Computed values

Crystal	Space group	Method	Result
AlMg2AgTe4	I-42m	HSE06 with spin-orbit coupling where it matters, at 300 K	HSE06 density-of-states hole mass m_dh 0.74 mₑ
ZnTi6Sb	Pm-3	DFT-r2SCAN	shear elastic modulus 61 GPa; elastic modulus 155 GPa
Sc2RuIn	P4/mmm	DFT-r2SCAN	B_0 101 GPa
Sn3Sr	R-3m	DFT-PBEsol	mean atomic volume 27.9 Å³ per atom